First-principles data

According to harmonic transition-state theory on rev-vdW-DF2, the reaction N2H4* → 2 NH2* on Ru(0001) precovered with 1.9 chd per nm² (1.59 nm² cell, chd: 1,3-cyclohexadiene) (remark: this method missed its lab check on clean surfaces' barriers; any barrier to entering the layer is left out) has a log10 of the reaction probability per collision from the gas (300 °C, if the layer doesn't block it) of 0.0.

At the r2SCAN level, a Ga atom (bonded to 4 O; 3.64 Å from the defect) at an O vacancy holding one H (charge -1; as H on metal; the missing O was bonded to 1 In and 2 Ga; nearest metals In at 1.7 Å, Ga at 1.9 Å, Ga at 1.9 Å, Ga at 3.2 Å and Ga at 3.6 Å) in a-In–Ga–Zn–O with cation ratio In:Ga:Zn = 1:4:1 (remark: such values missed their lab check; a learned potential made the glass; metals trap two of the electrons, and in HSE06 such forms are almost never as stable as charge +1) shows a quadrupole coupling C_Q of ⁷¹Ga of -18.2 MHz and a field-gradient asymmetry η of 0.66.

According to HSE06 on r²SCAN geometries, an O atom (bonded to 1 In, 1 Ga and 1 Zn at 1.82 to 2.09 Å) in a-In–Ga–Zn–O with cation ratio In:Ga:Zn = 1:2:1 (defect-free, quenched sample 6) (remark: such values missed their lab check; a learned potential made the glass) has a quadrupole coupling C_Q of ¹⁷O of 5.08 MHz.

According to ωB97M-V/SMD//B3LYP-D4, the oxidation of the Si-Si bond in the SiGe cluster model SiF3-Si(SiH3)(GeH3)2 by aqueous H2O2 (3 further explicit waters, etchant at 1 mol/L, multistep oxidation) (remark: this method missed its lab check) has a Gibbs energy of the reactant complex relative to the separated reactants (25 °C) of 28.4 kJ/mol, a Gibbs energy of the first transition state relative to the separated reactants (Si-O forms and H transfer, 25 °C) of 36.7 kJ/mol, a Gibbs energy of the intermediate relative to the separated reactants (adduct, 25 °C) of 31.5 kJ/mol, a Gibbs energy of the second transition state relative to the separated reactants (2 Si-O bonds form, Si-Si breaks, O-O breaks and H transfer, 25 °C) of 65.1 kJ/mol and a Gibbs energy of the product complex relative to the separated reactants (25 °C) of -489.6 kJ/mol.

According to HSE06, Mo on In's site next to interstitial O in bixbyite In2O3 in Ia-3 (in its lowest form at each charge) (remark: the supercell may bias an open shell's anisotropy; not checked against measurements) has a slope of the formation energy with tensile biaxial strain in the (001) plane (charge 0, minimum over orientations) of -24 meV/%, a slope of the formation energy with tensile biaxial strain in the (001) plane (charge 0, maximum over orientations) of -9 meV/%, a slope of the formation energy with tensile strain under uniaxial stress along [110] (charge 0, minimum over orientations) of -44 meV/% and a slope of the formation energy with tensile strain under uniaxial stress along [110] (charge 0, maximum over orientations) of 38 meV/%.

At the DD-RSH-CAM level, a titanium interstitial defect in cubic ordered In0.25Al0.75As in P-43m (an ordered alloy) (remark: a lower state may be missing; a less sure level; this method missed its lab check on levels) shows an emission width at 300 K (electron capture at charge +2) of 0.23 eV.

At the r2SCAN level, a phosphorus atom occupying a nitrogen lattice site neighboring a missing gallium atom in wurtzite gallium nitride (net spin 1 μB at charge -2 and 0 μB at charge -3) (remark: the same atoms are lower as another defect; one charge would lose its carrier to a band; such barriers missed their lab check, and real ones can be far lower) shows a classical capture barrier from the configuration-coordinate curves (electron capture at charge -2) of 0.14 eV, a Marcus capture barrier (electron capture at charge -2) of 0.14 eV and a Marcus capture barrier (hole capture at charge -3) of 2.46 eV.

According to RPBE, aluminum solute at the Σ5 (310)[001] coincidence-site-lattice symmetric tilt boundary in bcc tungsten (one solute atom per 0.79 nm²) (remark: the same calculation in r2SCAN missed its lab check) has a segregation energy from a substitutional site in bulk W (negative if bound) (most stable site) of -0.36 eV.

At the r2SCAN level, an O atom (bonded to 2 In and 3 Zn; 2.96 Å from the defect) at interstitial H (charge -1; as H on metal; nearest metals Zn at 1.6 Å, Zn at 1.7 Å, In at 2.8 Å, Zn at 2.8 Å and Zn at 3.3 Å) in amorphous In-Zn-O with In:Zn = 1:2 (remark: not checked against measurements; a learned potential made the glass; usually not the lowest form at this charge; without the cell's charged background, about 0.2 eV higher per unit of positive charge; with the core hole its sign may differ) shows an initial-state O 1s binding-energy shift (relative to its element's mean in the defect-free film) of 0.12 eV and an initial-state O 1s binding-energy shift (relative to the same atom without the defect) of -0.24 eV.

According to HSE06, a strontium atom occupying a hafnium lattice site neighboring a lithium interstitial defect in monoclinic hafnium oxide (net spin 1 μB at charge +2 and 0 μB at charge +1) (remark: such values missed their lab check) has an effective phonon energy (charge +2, along the +2/+1 configuration coordinate) of 27 meV, a relaxation energy (charge +1, from the geometry of charge +2) of 1.36 eV, a Huang Rhys factor (charge +1, from the geometry of charge +2) of 41, an effective phonon energy (charge +1, along the +2/+1 configuration coordinate) of 29 meV and an emission width at 0 K (electron capture at charge +2) of 0.55 eV.

According to r2SCAN, a Si dangling bond (backed by two Si and one Ge, a centre of the Pb family) with added OH near the interface of SiO2 on Si0.75Ge0.25(001) strained to Si (0.9 Å into the Si0.75Ge0.25 from interface 1) (remark: one site in one model; the site was built around H, so may be tight; a lower structure may be missing; includes a wider rearrangement of the stack; not checked against measurements) has a passivation reaction energy (negative if exothermic) exchanging atoms with O2 molecules and H2 molecules (Fermi level at mid-gap of Si0.75Ge0.25) of -4.55 eV and a passivation reaction energy (negative if exothermic) from H2O, releasing 1/2 H2 (Fermi level at mid-gap of Si0.75Ge0.25) of -2.07 eV.

At the PBE0-D3(BJ)/SMD//B3LYP-D4 level, the aqueous oxidation of the Ge-Ge bond of GeH2(GeH3)-GeH3 (a cluster model of germanium) by H2O2 with F⁻ (3 further explicit waters, etchant at 1 mol/L, its parts already together, one-step oxidation) (remark: this method missed its lab check; another saddle is lower in this method; ωB97M-V's barriers for Ge and SiGe are far above those from measured etch rates) shows a log10 of the Eyring rate per bond in s⁻¹ (25 °C, 1 mol/L of preassociated etchant) of -14.4.